{"compound": "Na2SiOS2", "space_group": "Cmc21", "method": "the Bethe-Salpeter equation for an X-ray absorption spectrum (on r2SCAN's bands)", "cross-section at the first peak of the S K edge by the Bethe-Salpeter equation [Mb]": 0.20}
{"compound": "ScIn3S6", "space_group": "No. 146", "method": "the Bethe-Salpeter equation for an X-ray absorption spectrum (on r2SCAN's bands)", "remark": "at one of S's 2 sites", "cross-section at the first peak of the S K edge by the Bethe-Salpeter equation [Mb]": 0.19}
{"compound": "YIn3S6", "space_group": "No. 11", "system": "element: S, site: S6", "method": "the Bethe-Salpeter equation for an X-ray absorption spectrum (on r2SCAN's bands)", "remark": "at one of S's 6 sites", "cross-section at the first peak of the S K edge by the Bethe-Salpeter equation [Mb]": 0.17}
{"compound": "CaBi4S7", "space_group": "No. 12", "system": "element: S", "method": "the Bethe-Salpeter equation for an X-ray absorption spectrum (on r2SCAN's bands)", "cross-section at the first peak of the S K edge by the Bethe-Salpeter equation [Mb]": 0.30}
{"compound": "CdGa4P4S", "space_group": "No. 160", "method": "the Bethe-Salpeter equation for an X-ray absorption spectrum (on r2SCAN's bands)", "cross-section at the first peak of the S K edge by the Bethe-Salpeter equation [Mb]": 0.30}
{"compound": "Ga5Sb3S3", "space_group": "Pmm2", "method": "the Bethe-Salpeter equation for an X-ray absorption spectrum (on r2SCAN's bands)", "remark": "at one of S's 2 sites", "cross-section at the first peak of the S K edge by the Bethe-Salpeter equation [Mb]": 0.33}
{"compound": "Cu3TaTe3S", "space_group": "R3m", "method": "the Bethe-Salpeter equation for an X-ray absorption spectrum (on r2SCAN's bands)", "cross-section at the first peak of the S K edge by the Bethe-Salpeter equation [Mb]": 0.32}
{"compound": "ZnGaAsS", "space_group": "R3m", "method": "the Bethe-Salpeter equation for an X-ray absorption spectrum (on r2SCAN's bands)", "cross-section at the first peak of the S K edge by the Bethe-Salpeter equation [Mb]": 0.32}
{"compound": "wurtzite-stannite Cu2MgSiS4", "method": "the Bethe-Salpeter equation for an X-ray absorption spectrum (on r2SCAN's bands)", "remark": "at one of S's 3 sites", "cross-section at the first peak of the S K edge by the Bethe-Salpeter equation [Mb]": 0.21}
{"compound": "AgPS", "space_group": "Pnma", "method": "the Bethe-Salpeter equation for an X-ray absorption spectrum (on r2SCAN's bands)", "cross-section at the first peak of the S K edge by the Bethe-Salpeter equation [Mb]": 0.26}
{"compound": "Ag2CdSnSe2S2", "space_group": "No. 5", "method": "the Bethe-Salpeter equation for an X-ray absorption spectrum (on r2SCAN's bands)", "cross-section at the first peak of the S K edge by the Bethe-Salpeter equation [Mb]": 0.14}
{"compound": "CuAlSeS", "space_group": "No. 24", "method": "the Bethe-Salpeter equation for an X-ray absorption spectrum (on r2SCAN's bands)", "cross-section at the first peak of the S K edge by the Bethe-Salpeter equation [Mb]": 0.26}
{"compound": "La5O2NS4", "space_group": "No. 12", "method": "the Bethe-Salpeter equation for an X-ray absorption spectrum (on r2SCAN's bands)", "remark": "at one of S's 4 sites", "cross-section at the first peak of the S K edge by the Bethe-Salpeter equation [Mb]": 0.21}
{"compound": "Bi4SiS7", "space_group": "No. 164", "method": "the Bethe-Salpeter equation for an X-ray absorption spectrum (on r2SCAN's bands)", "cross-section at the first peak of the S K edge by the Bethe-Salpeter equation [Mb]": 0.44}
{"compound": "AlPSe2S2", "space_group": "No. 5", "method": "the Bethe-Salpeter equation for an X-ray absorption spectrum (on r2SCAN's bands)", "cross-section at the first peak of the S K edge by the Bethe-Salpeter equation [Mb]": 0.27}
{"compound": "Bi4SnS7", "space_group": "No. 164", "method": "the Bethe-Salpeter equation for an X-ray absorption spectrum (on r2SCAN's bands)", "cross-section at the first peak of the S K edge by the Bethe-Salpeter equation [Mb]": 0.44}
{"compound": "Zn3BeS4", "space_group": "I-42m", "method": "the Bethe-Salpeter equation for an X-ray absorption spectrum (on r2SCAN's bands)", "cross-section at the first peak of the S K edge by the Bethe-Salpeter equation [Mb]": 0.28}
{"compound": "CdGaAsS", "space_group": "No. 160", "method": "the Bethe-Salpeter equation for an X-ray absorption spectrum (on r2SCAN's bands)", "cross-section at the first peak of the S K edge by the Bethe-Salpeter equation [Mb]": 0.29}
{"compound": "Nd3CuSiS7", "space_group": "P63", "method": "the Bethe-Salpeter equation for an X-ray absorption spectrum (on r2SCAN's bands)", "remark": "at one of S's 3 sites", "cross-section at the first peak of the S K edge by the Bethe-Salpeter equation [Mb]": 0.23}
{"compound": "LuCuS2", "space_group": "No. 156", "method": "the Bethe-Salpeter equation for an X-ray absorption spectrum (on r2SCAN's bands)", "remark": "at one of S's 2 sites", "cross-section at the first peak of the S K edge by the Bethe-Salpeter equation [Mb]": 0.21}
{"compound": "KNd(SO4)2", "space_group": "No. 2", "method": "the Bethe-Salpeter equation for an X-ray absorption spectrum (on r2SCAN's bands)", "cross-section at the first peak of the S K edge by the Bethe-Salpeter equation [Mb]": 0.87}
{"compound": "HgZn2S3", "space_group": "No. 43", "method": "the Bethe-Salpeter equation for an X-ray absorption spectrum (on r2SCAN's bands)", "cross-section at the first peak of the S K edge by the Bethe-Salpeter equation [Mb]": 0.25}
{"compound": "BaAgSF", "space_group": "P4/nmm", "method": "the Bethe-Salpeter equation for an X-ray absorption spectrum (on r2SCAN's bands)", "cross-section at the first peak of the S K edge by the Bethe-Salpeter equation [Mb]": 0.17}
{"compound": "alpha-P4S4", "method": "the Bethe-Salpeter equation for an X-ray absorption spectrum (on r2SCAN's bands)", "remark": "at one of S's 3 sites", "cross-section at the first peak of the S K edge by the Bethe-Salpeter equation [Mb]": 0.38}